With PBEsol, we obtain for iodine incorporated on the tellurium sublattice in a sheet of WTe2 (tungsten ditelluride) (1 in 24) a cell length a of 3.479 angstrom, an out-of-plane distance between the outermost atoms of 3.798 angstrom and a relative change in area per atom of -0.522 %.

With PBE, we obtain for the (010) surface of SnGeN2 [Ima2] (7.8 Å film) a VBM depth below vacuum of 4.6 eV.